Formula & Space group & Theory & Result \\
\hline
Sr$_{2}$SnAsP & No. 11 & r2SCAN+rVV10 & phosphorus electric field gradient (V$_{zz}$) 6.97 ×10²¹ V/m²; quadrupole asymmetry parameter for phosphorus 0.17 \\
tetragonal Ni₂CuB₂ & P4/mbm & DFT (r2SCAN) & wavelength of the dip in R(λ) 570 nm; reflectivity at the bottom of the spectral dip 45 % \\
BaAl$_{2}$Cl$_{8}$ (barium tetrachloroaluminate) & No. 13 & r2SCAN+rVV10 & effective mass m$_{n}$* for electrons 3° away from the c axis 0.45 m_e; m$_{e}$*[010] 0.59 m_e; effective mass of electrons at an angle of 3° to the normal of the (100) plane 0.91 m_e \\
Sc$_{7}$Al & No. 225 & DFT (r2SCAN) & average Bader volume per Sc atom 18.8 Å^3; average Bader volume per Al atom 40.1 Å^3 \\
Ta2NiGa3 & P63/mmc & DFT (r2SCAN) & unscreened free-electron (Drude) plasma energy 3.16 eV; minimum Drude plasma frequency over polarization directions 2.47 eV; first (lowest) plasmon energy 19.13 eV; solar absorptance of an opaque sample 46 %; visible light transmittance of a 10 nm film 21 %; width of the photon-energy range with hyperbolic dispersion 0.00 eV \\
Mg$_{5}$PdCu$_{4}$ & No. 123 & DFT (r2SCAN) & density of electronic states at ε$_{F}$ 0.31 per eV per atom \\
ZrCu$_{3}$Ga & No. 11 & DFT (r2SCAN) & real permittivity ε′ at 633 nm -3.9; imaginary relative permittivity (2nk) at 633 nm 19 \\
C$_{15}$H$_{13}$N$_{3}$O$_{4}$ & No. 4 & r2SCAN+rVV10 & ΔE(VB1–VB2) 0.02 eV \\
LiCrP2S6 & C2/c & r2SCAN+rVV10 & m*$_{DOS}$,h 6.9 m_e; hole effective density of states (Nv) at 300 K 4.5e+20 cm⁻³; energy separation to the next valence band of the same spin 0.00 eV \\
Sc$_{7}$Pt$_{2}$Se$_{2}$ & No. 44 & DFT (r2SCAN) & μ_0M_s 0.035 T; degree of spin polarisation at the Fermi energy 6 % \\
Rh2AgB & R3m & DFT (r2SCAN) & average Bader volume per Rh atom 15.0 Å^3; average Bader volume per Ag atom 16.4 Å^3; average Bader volume per B atom 5.9 Å^3 \\
V$_{2}$IrN & No. 166 & DFT (r2SCAN) & density of electronic states at ε$_{F}$ 0.51 per eV per atom \\